First-principles data

According to r²SCAN with HSE06 band edges, MgAu on Si(111) (remark: this method failed its lab check) has an n-SBH of 0.66 eV and a p-SBH of 0.46 eV.

At the r²SCAN with HSE06 band edges level, a film of NbSi2 on AlGaN2(0001) (remark: this method failed its lab check) shows an n-SBH of 2.05 eV and a p-SBH of 2.13 eV.

According to r²SCAN with hybrid band edges, the amorphous Sr0.6Si0.4O1.4/GaN interface (remark: a learned potential made the glass; this method failed a lab check: barrier for electrons) has an electron barrier height of 2.439 eV.

According to r²SCAN+rVV10 with HSE06 band edges, a LaRh2(100) (Fd-3m) contact to Sb2S3(100) (Pnma) (remark: this method failed a lab check: a barrier's change between two metals on one substrate) has an n-SBH of 0.46 eV and a p-SBH of 1.32 eV.

According to r²SCAN+rVV10 with HSE06 band edges, an YSi2(001) (I41/amd) contact to Ga2AsP(001) (P-4m2) [zincblende (100)] (remark: this method failed a lab check: a barrier's change between two metals on one substrate) has an n-SBH of 0.82 eV and a p-SBH of 0.94 eV.

According to r²SCAN with HSE06 band edges, a film of ZrGe2 on ZnS(110) (remark: this method failed a lab check: a barrier's change between two contacts on one III–V crystal; this method failed a lab check: a barrier's change between two nitrides or other such compounds on Si or Ge) has an n-SBH of 1.18 eV and a p-SBH of 2.18 eV.

According to r²SCAN+rVV10 with HSE06 band edges, a TaB2(0001) (P6/mmm) contact to Nd2O2Se(0001) (P-3m1) (remark: this method failed a lab check: a barrier's change between two metals on one substrate; 4f levels left out) has an n-SBH of 1.07 eV and a p-SBH of 1.91 eV.

According to r²SCAN with HSE06 band edges, a film of PdZn on diamond(111) (remark: this method failed its lab check) has an n-SBH of 4.10 eV and a p-SBH of 1.20 eV.

At the r²SCAN with HSE06 band edges level, a film of Pt2Si on GaN(10-10) (remark: this method failed its lab check) shows an n-SBH of 0.63 eV and a p-SBH of 2.52 eV.

According to r²SCAN+rVV10 with HSE06 band edges, the Pb(111)/monolayer Sb2Te3 junction (remark: this method failed a lab check: a barrier's change between two contacts, against spectra) has an n-SBH of -0.241 eV and a p-SBH of 0.975 eV.

At the r²SCAN with HSE06 band edges level, V3Si on AlGaN2(0001) (remark: this method failed its lab check) shows an n-SBH of 0.65 eV and a p-SBH of 3.54 eV.

According to HSE06, Si(111)/PtSi(110) heterointerface with Bi atoms occupying Si sites (incorporated dose: 1.3x10^14 at/cm2) (remark: an idealized interface; the same calculation in r2SCAN failed its lab check) has an electron SBH of 0.51 eV and a Schottky barrier height for holes of 0.64 eV.

At the r²SCAN+rVV10 with HSE06 band edges level, a Ti2AlN(0001) (P63/mmc) contact to InAs(111)A (F-43m) (remark: this method failed a lab check: a barrier's change between two metals on one substrate) shows an n-SBH of -0.02 eV and a p-SBH of 0.31 eV.

At the r²SCAN with HSE06 band edges level, a film of ScSi on CdTe(110) (remark: this method failed a lab check: a barrier's change between two contacts on one III–V crystal; this method failed a lab check: a barrier's change between two nitrides or other such compounds on Si or Ge) shows an n-SBH of 0.19 eV and a p-SBH of 1.05 eV.

According to r²SCAN+rVV10 with HSE06 band edges, the Re(0001)/monolayer ZrSe2 junction (remark: this method failed a lab check: a barrier's change between two contacts, against spectra) has an n-SBH of 0.294 eV and a p-SBH of 0.748 eV.

At the r²SCAN with HSE06 band edges level, a film of VP4 on AlGaAs2(001) (remark: this method failed its lab check) shows an n-SBH of 0.99 eV and a p-SBH of 0.75 eV.